Al2SiO5 on (0001)-oriented GaN, Ga atom (bonded to 3 N at 1.90 to 1.94 Å and 1 S at 2.25 Å; bonded to the added S; 1.6 Å into the GaN from the interface at the N face (000-1) of GaN) at an N dangling bond (backed by three Ga) with S in place of the N (charge 0; 0.6 Å into the GaN from the interface at the N face (000-1) of GaN) in a stack by r2SCAN ΔSCF on HSE06 geometries (remark: atoms' shifts narrowly missed their lab check; one small model of the interface) -> core-level Ga 2p binding-energy shift (relative to the same atom without the defect) 0.02 eV
amorphous Ga2O3 (a-Ga2O3), Ga atom (neighbours O at 1.89, 1.94, 1.94 and 1.97 Å; H at 1.65 Å; nearest metal Ga at 2.79 Å; 1.65 Å from the defect) at interstitial H (charge -1; as H on metal; nearest metals Ga at 1.7 Å, Ga at 1.8 Å, Ga at 2.6 Å, Ga at 2.9 Å and Ga at 3.2 Å) by r2SCAN ΔSCF (remark: not checked against measurements; a learned potential made the glass; usually not the lowest form at this charge; without the cell's charged background, about 0.2 eV higher per unit of positive charge) -> core-level Ga 2p binding-energy shift (relative to its element's mean in the defect-free film) -0.37 eV
HfO2 on (0001)-oriented GaN, Ga atom (bonded to 4 N at 1.93 to 2.01 Å; 2.0 Å from the defect's centre; 1.5 Å into the GaN from the interface at the N face (000-1) of GaN) at an N dangling bond (backed by three Ga) (charge +1; 0.9 Å into the GaN from the interface at the N face (000-1) of GaN) in a stack by PBEsol ΔSCF on HSE06 geometries (remark: atoms' shifts narrowly missed their lab check; one small model of the interface; the defect has rebonded away from its first site) -> core-level Ga 2p binding-energy shift (relative to the mean line inside the GaN without the defect) 0.06 eV, initial-state part of the Ga 2p shift (relative to the mean line inside the GaN without the defect) 0.08 eV, final-state (screening) part of the Ga 2p shift (relative to the mean line inside the GaN without the defect) -0.02 eV
pseudomorphic Al0.25Ga0.75N on GaN(0001), Ga atom (bonded to 3 N at 1.86 to 1.87 Å; 2.4 Å from the defect's centre; 4.3 Å into the GaN from the interface at the N face (000-1) of GaN) at an N vacancy (charge +3; 3.6 Å into the GaN from the interface at the N face (000-1) of GaN) in a stack by PBEsol ΔSCF on HSE06 geometries (remark: atoms' shifts narrowly missed their lab check; one small model of the interface; the alloy is an ordered stand-in; a final state kept from drawing electrons into an empty level) -> core-level Ga 2p binding-energy shift (relative to the same atom without the defect) 1.70 eV, initial-state part of the Ga 2p shift (relative to the same atom without the defect) 1.92 eV, final-state (screening) part of the Ga 2p shift (relative to the same atom without the defect) -0.22 eV
amorphous InGa3Zn2O8 with an amorphous Al2O3 overlayer, Ga atom (bonded to 4 O at 1.85 to 1.92 Å and 1 H at 1.95 Å; bonded to the added H; 1.0 Å into the amorphous InGa3Zn2O8 from the interface) at an O vacancy with added 2 H (charge +2; 0.1 Å into the amorphous Al2O3 from the interface) in a stack by r2SCAN ΔSCF on HSE06 geometries (remark: atoms' shifts narrowly missed their lab check; one small model of the interface; includes a wider rearrangement of the stack) -> core-level Ga 2p binding-energy shift (relative to the same atom without the defect) 0.18 eV
amorphous In-Ga-O with In:Ga = 1:5, Ga atom (with a share of the trapped electrons; neighbours O at 1.85, 1.91 and 1.92 Å; nearest metal Ga at 2.42 Å; 1.53 Å from the defect) at an O vacancy (charge 0; the missing O was bonded to 3 Ga; nearest metals Ga at 1.5 Å, Ga at 1.6 Å, Ga at 2.3 Å, In at 3.5 Å and Ga at 3.7 Å) by HSE06 ΔSCF on r2SCAN geometries (remark: not checked against measurements; a learned potential made the glass) -> core-level Ga 2p binding-energy shift (relative to its element's mean in the defect-free film) -0.17 eV
a-InGaZnO4 (cooling rate 3 K/ps), Ga atom (neighbours O at 1.82, 1.84, 1.88 and 1.89 Å; nearest metal Zn at 3.11 Å; 2.24 Å from the defect) at interstitial H (charge +1; as a hydroxyl; nearest metals Ga at 2.2 Å, Zn at 2.4 Å, Zn at 2.4 Å, Zn at 2.5 Å and In at 2.7 Å) by LAK ΔSCF on r2SCAN geometries (remark: not checked against measurements; a learned potential made the glass; without the cell's charged background, about 0.2 eV higher per unit of positive charge) -> core-level Ga 2p binding-energy shift (relative to its element's mean in the defect-free film) 0.24 eV
amorphous In-Ga-O with In:Ga = 3:1, Ga atom (neighbours O at 1.84, 1.89, 1.96 and 2.04 Å; H at 1.69 Å; nearest metal In at 3.15 Å; 1.69 Å from the defect) at interstitial H (charge -1; as H on metal; nearest metals Ga at 1.7 Å, In at 2.0 Å, Ga at 2.6 Å, In at 3.6 Å and Ga at 3.7 Å) by r2SCAN ΔSCF (remark: not checked against measurements; a learned potential made the glass; usually not the lowest form at this charge; without the cell's charged background, about 0.2 eV higher per unit of positive charge) -> core-level Ga 2p binding-energy shift (relative to its element's mean in the defect-free film) -0.35 eV
amorphous Ga-Zn-O with Ga:Zn = 1:2, Ga atom (with a share of the trapped electrons; neighbours O at 1.87, 1.91 and 1.98 Å; nearest metal Zn at 2.37 Å; 2.91 Å from the defect) at interstitial H (charge -1; as a hydroxyl; nearest metals Zn at 2.3 Å, Zn at 2.4 Å, Zn at 2.4 Å, Zn at 2.7 Å and Ga at 2.9 Å) by HSE06 ΔSCF on r2SCAN geometries (remark: not checked against measurements; a learned potential made the glass; it may ionize in a larger cell; metals trap two of the electrons, and in HSE06 such forms are almost never as stable as charge +1; includes a lasting rearrangement of the glass; without the cell's charged background, about 0.2 eV higher per unit of positive charge) -> core-level Ga 2p binding-energy shift (relative to its element's mean in the defect-free film) -0.95 eV
zinc-blende GaP [F-43m], N on P's site next to S on P's site, charge +1, atom: Ga with 1 N at 2.02 Å, 2 P at 2.37 Å and 1 S at 2.52 Å, 2.0 Å from the defect by HSE06 ΔSCF on r2SCAN geometries (remark: such values missed their lab check, which had only other elements; one k-point can split like atoms by about 0.3 eV) -> core-level Ga 2p binding-energy shift (relative to the perfect crystal) 0.97 eV
amorphous Ga-Zn-O with Ga:Zn = 2:1, Ga atom (neighbours O at 1.82, 1.84, 1.84 and 1.90 Å; nearest metal Zn at 3.05 Å), defect-free quenched configuration #3 by LAK ΔSCF on r2SCAN geometries (remark: not checked against measurements; a learned potential made the glass) -> core-level Ga 2p binding-energy shift (relative to its element's mean in the defect-free film) 0.03 eV
amorphous Ga-Zn oxide (Ga:Zn = 5:1), Ga atom (with a share of the trapped electrons; neighbours O at 1.85, 1.87 and 1.96 Å; nearest metal Zn at 2.64 Å; 1.7 Å from the defect) at an O vacancy (charge 0; the missing O was bonded to 2 Ga and 1 Zn; nearest metals Zn at 1.6 Å, Ga at 1.7 Å, Ga at 1.7 Å, Ga at 3.2 Å and Ga at 3.7 Å) by LAK ΔSCF on r2SCAN geometries (remark: not checked against measurements; a learned potential made the glass) -> core-level Ga 2p binding-energy shift (relative to its element's mean in the defect-free film) 0.04 eV